crystal; system; method; remark; thermochemical onset at 0 K [eV]
Mo(NH₂) + O⁺ + 2e⁻ channel in the electron ionization of gas-phase MoO(NH₂); -; PBE0-D3(BJ)//ωB97X-D3(BJ); "not checked against measurements; a structure keeps a stray imaginary mode"; 20.15
gas-phase dissociative ionization e⁻ + HfEtCl3 → HfCl3⁺ + C2H5 + 2 e⁻; -; r²SCAN-D4//ωB97X-D3(BJ); not checked against measurements; 10.75
electron attachment to an isolated La(CF₃)₂ molecule with dissociation into neutral La(CF₃) and the CF₃⁻ anion; -; PBE0-D3(BJ)//ωB97X-D3(BJ); "not checked against measurements; the neutral has a lower form"; 1.64
F⁻ + C₆F₅⁺ ion-pair channel of gas-phase C₆F₆ under electron impact; parent molecule: hexafluorobenzene; PBE0-D3(BJ)//ωB97X-D3(BJ); "not checked against measurements; a ground state's spin is unsure"; 11.45
the gas-phase dissociative electron attachment e⁻ + Ru(C2H4)(CO) → Ru(CO)⁻ + C2H4; -; r²SCAN-D4//ωB97X-D3(BJ); "not checked against measurements; a ground state's spin is unsure"; 0.41
gas-phase dissociative ionization e⁻ + GaF3(NHMe2) → GaF3 + HNMe2⁺ + 2 e⁻; -; PBE0-D3(BJ)//ωB97X-D3(BJ); not checked against measurements; 9.84
the gas-phase ion-pair formation e⁻ + GeHEt → GeH⁻ + C2H5⁺ + e⁻; -; CCSD(T)//ωB97X-D3(BJ); not checked against measurements; 9.48
gas-phase ion-pair formation e⁻ + IrCp(CNMe) → Ir(CNMe)⁺ + Cp⁻ + e⁻; CNMe: methyl isocyanide; ωB97M-V//ωB97X-D3(BJ); "not checked against measurements; a ground state's spin is unsure"; 8.52
gas-phase ion-pair formation e⁻ + GaEtCl → GaEt⁺ + Cl⁻ + e⁻; -; CCSD(T)//ωB97X-D3(BJ); not checked against measurements; 6.90
GaH(NH₂)⁻ + H dissociation channel of electron attachment to an isolated GaH₂(NH₂) molecule; -; B2GP-PLYP-D3(BJ)//ωB97X-D3(BJ); not checked against measurements; 2.29
Sb(CF₃)Cl⁻ + Cl dissociation channel of electron attachment to an isolated Sb(CF₃)Cl₂ molecule; -; CCSD(T)//ωB97X-D3(BJ); not checked against measurements; 1.14
electron-impact dissociative attachment of ScCl₃(OH₂) gas forming ScCl₂(OH₂) and Cl⁻; -; ωB97M-V//ωB97X-D3(BJ); not checked against measurements; 1.54
the gas-phase dissociative electron attachment e⁻ + SiH3(NCO) → SiH2(NCO) + H⁻; -; B2GP-PLYP-D3(BJ)//ωB97X-D3(BJ); not checked against measurements; 3.32
electron-impact dissociative attachment of MnOBr gas forming MnO and Br⁻; -; r²SCAN-D4//ωB97X-D3(BJ); not checked against measurements; -0.38
AsO₂⁻ + Br dissociation channel of electron attachment to an isolated AsO₂Br molecule; -; CCSD(T)//ωB97X-D3(BJ); not checked against measurements; -1.44
gas-phase dissociative electron attachment e⁻ + InMe2(AsH3) → InMe(AsH3) + CH3⁻; -; B2GP-PLYP-D3(BJ)//ωB97X-D3(BJ); not checked against measurements; 1.10